{"compound": "α-cristobalite SiO2(101) with 4.9 Q3 silanols (single Si-OH) per nm²", "system": "reaction O-SiMe3* + H → O-SiMe2* + CH4 (ligand's removal by a hydrogen atom; following O-H* + SiMe3(NMe2) → O-SiMe3* + HNMe2; the grafted Si is bonded to one O of the surface), surface cell area 1.63 nm²", "method": "r²SCAN+rVV10", "remark": "not checked against measurements; a lower path may exist", "activation energy from the adsorbed state [eV]": 0.84, "relative energy of the transition state (zero = separated reactants) [eV]": 0.83, "reverse barrier from the adsorbed products [eV]": 1.65}
{"compound": "formation of the SnHF⁺/H⁻ ion pair in electron collisions with free SnH2F molecules", "method": "ωB97M-V//ωB97X-D3(BJ)", "remark": "not checked against measurements", "thermochemical threshold at 0 K [eV]": 10.14}
{"compound": "clean (100) surface of MnO", "system": "reaction Mn* + BCl3(g) → [1 B in Mn's place, with 1 Cl adsorbed]* + MnCl2(g) at a top Mn atom (originally bonded to 5 O), surface unit cell of 1.35 nm²", "method": "rev-vdW-DF2//r²SCAN+rVV10", "remark": "not checked against measurements", "reaction energy ΔE of the surface conversion [eV]": -1.67}
{"compound": "reaction RhCp(CO)2* → Rh(cyclo[CCHCHCHCH])(CO)2* + H* on Rh(111) precovered with 1.3 (Cp) per nm²", "system": "1.57 nm² surface supercell", "method": "harmonic transition-state theory on RPBE//rev-vdW-DF2", "remark": "it may split as it lands; the barrier may be too high, as the path starts above the reactants' lowest state; may be too fast, as any rise to the separated fragments isn't counted", "log10(kf/s⁻¹) at 200 °C": 1.8, "log10(kf/s⁻¹) at 300 °C": 3.7, "log10(kf/s⁻¹) at 400 °C": 5.0}
{"compound": "wurtzite AlN alloyed with Sc at 41.7% of cation sites, with Sc filling contiguous (0001) planes in turn", "system": "unstressed, Al28Sc20N48 simulation cell, collective (uniform) polarization switching through a layered hexagonal intermediate structure", "method": "r²SCAN+rVV10", "remark": "this method missed its lab check; real films switch at far lower fields", "Ec (intrinsic, max. path slope, forward) [MV/cm]": 11.4, "homogeneous-switching coercive field from the path's steepest slope, backward [MV/cm]": 11.0}
{"compound": "indium gallium zinc oxide (InGaZnO4)", "space_group": "P2/m, monoclinic", "system": "complex formed by a gallium-on-zinc antisite defect and the oxygen self-interstitial, Ga and Zn ordered in rows, charge 0, spin 1/2, about C1 symmetry, nucleus: Ga with 5 O at 1.82 to 2.25 Å, 4.21 Å from the atom with the most spin", "method": "PBEsol on HSE06 geometries", "remark": "this charge is never the stable one", "e²qQ/h for ⁶⁹Ga [MHz]": 17.6, "integrated spin magnetization in the atom's Voronoi volume [electrons]": 0.004}
{"compound": "CH2OH(a) → CHOH(a) + H(a) on the Mo(321) facet", "method": "r²SCAN+rVV10//rev-vdW-DF2", "remark": "not checked against measurements", "ΔEr (each adsorbed species calculated separately) [eV]": -0.11}
{"compound": "amorphous In-Ga-Zn oxide (In:Ga:Zn = 10:1:1)", "system": "O atom (bonded to 3 In and 1 Zn; 3.01 Å from the defect) at an O vacancy (charge 0; the missing O was bonded to 3 In; nearest metals In at 1.5 Å, In at 1.9 Å, In at 2.6 Å, In at 3.0 Å and In at 3.5 Å)", "method": "LAK on r²SCAN geometries", "remark": "such values missed their lab check; a learned potential made the glass", "oxygen-17 quadrupolar coupling C_Q [MHz]": -1.86}
{"compound": "reaction SiH3N(CH3)2* → N(CH3)2* + SiH3* on Si-terminated IrSi(011) (axes b < a < c) precovered with 3.8 PF3 per nm²", "system": "1.57 nm² surface supercell", "method": "harmonic transition-state theory on RPBE//rev-vdW-DF2", "remark": "only an estimate, as no saddle converged; may be too fast, as any rise to the separated fragments isn't counted; the reactant is unbound in this method, so this means little", "log10(kf/s⁻¹) at 200 °C": 2.9, "log10(kf/s⁻¹) at 300 °C": 4.7, "log10(kf/s⁻¹) at 400 °C": 6.0}
{"compound": "bare Si(100), with buckled dimers (p(2×2))", "system": "surface Si atom (bonded to 3 Si, and to O of the adsorbate; 0.4 Å below the adsorbate-free surface's top heavy atom) beside intact adsorbed acetone, coverage 0.85 per nm²", "method": "r²SCAN on r²SCAN+rVV10 geometries", "Bader charge on Si in the ground state [e]": 0.87, "Bader charge on core-ionised Si, counting the hole's positive charge [e]": -0.29}
{"compound": "CH3Cl* on Co/Si-terminated CoSi2(110)", "method": "rev-vdW-DF2", "nearest-neighbour Cl_ads–Co_surf distance [angstrom]": 2.40, "d(C–H) in the adsorbate [angstrom]": 1.09, "d(C–Cl) in the adsorbate [angstrom]": 1.81}
{"compound": "amorphous In-Ga-Zn-O (In:Ga:Zn = 1:1:4)", "system": "O atom (neighbours Zn at 2.05 Å (which has 5 O), Zn at 2.05 Å (4 O), In at 2.15 Å (5 O), In at 2.22 Å (4 O); 2.39 Å from the defect) at an O vacancy (charge +1; the missing O was bonded to 2 In and 2 Zn; nearest metals In at 1.7 Å, Zn at 2.0 Å, Zn at 2.3 Å, Ga at 3.0 Å and In at 3.1 Å)", "method": "r2SCAN", "remark": "a learned potential made the glass; this form is never the stable one in HSE06", "s-channel spin population in the atom's projector augmented-wave sphere [electrons]": 0.004, "spin-up minus spin-down p occupancy of the atom's PAW sphere [electrons]": 0.056}